Simulation summary

With r2SCAN, we obtain for La₂Co₃NiSi₄ (space group P4̄m2, #115) a La 5d orbital occupancy per atom of 2.4, a La 5d-band center vs. EF (occupied states) of -2.85 eV, a La 4f orbital occupancy per atom of 0.2, a La 4f-band center vs. EF (occupied states) of -2.05 eV, a Co 3d orbital occupancy per atom of 7.9 and a Co 3d-band center vs. EF (occupied states) of -2.12 eV. With r²SCAN+rVV10, we obtain for AgCoTe₂ (space group R3̄m, #166) a ρλ along the worst axis of 48.2 ×10⁻¹⁶ Ω m². Calculations on YPt₂ZnGa₂ (space group P3̄m1, #164) with r2SCAN yield a density of states at the Fermi level with spin-orbit coupling of 0.40 per eV per atom. With r2SCAN, we obtain for La₂Cu₂O₂SeS (space group P4mm, #99) an EFG Vzz (Cu) of -1.15 ×10²¹ V/m², a copper electric field gradient (EFG) asymmetry parameter of 0.12, an absolute value of eQV_zz/h at the copper nucleus of 6.14 MHz, a position of the highest-frequency peak in the copper NQR spectrum of 3.08 MHz, an EFG Vzz (O) of 0.81 ×10²¹ V/m² and an oxygen electric field gradient (EFG) asymmetry parameter of 0.18. Calculations on RbNaPbCl₆ (space group P312, #149) with r²SCAN+rVV10 shifted to the HSE06 gap yield a refractive index at 589 nm (E ⊥ c) of 1.79 and an index of refraction along c at a wavelength of 589 nm of 1.78. Calculations on CuAuSe₂S₂ (space group P2₁/m, #11) with r2SCAN yield a K/μ of 1.68, a longitudinal elastic wave velocity (vl) of 3.48 km s⁻¹, a shear wave velocity of 2.01 km s⁻¹, a Debye velocity of 2.23 km s⁻¹, a ΘD of 241 K and a lower limit of lattice thermal conductivity of 0.55 W/mK. Calculations on C₂H₆N₄O₄PRb (space group Fdd2, #43) with r²SCAN+rVV10 yield an EFG Vzz (Rb) of -2.65 ×10²¹ V/m², a rubidium electric field gradient (EFG) asymmetry parameter of 0.46, an absolute value of eQV_zz/h at the rubidium nucleus of 8.56 MHz, a position of the highest-frequency peak in the rubidium NQR spectrum of 4.43 MHz, an EFG Vzz (C) of 2.88 ×10²¹ V/m² and a carbon electric field gradient (EFG) asymmetry parameter of 0.27. Calculations on BaSr3Cl8 (space group Pm-3m) with r²SCAN+rVV10 yield a density-of-states mass of conduction electrons of 1.2 m0, a 300 K effective density of conduction-band states NC of 3.3e+19 cm^-3, a gap to the next-higher conduction band of 0.00 eV, an effective hole mass of 1.2 m0, a density-of-states mass md* for holes of 4.2 m0 and a valence band effective density of states Nv at 300 K of 2.2e+20 cm^-3. Calculations on NiAs-type manganese monotelluride with r²SCAN+rVV10 yield an avg. Bader charge (Mn) of 1.00 e and an avg. Bader charge (Te) of -1.00 e. With r2SCAN, we obtain for ScTi₂ (space group Cmcm, #63) a color coordinate L* of 79, an a* value of -1, a CIE 1976 b* coordinate of -1 and a CIE 1976 a,b chroma of 2. Calculations on La₃Sb₃N (space group C2/m, #12) with r²SCAN+rVV10 yield a density of states at the Fermi level of 0.29 per eV per atom. With r2SCAN, we obtain for ordered Hf₀.₇₅Ti₀.₂₅Cr₂ (space group P3m1, #156) a density of states at the Fermi level of 0.55 per eV per atom.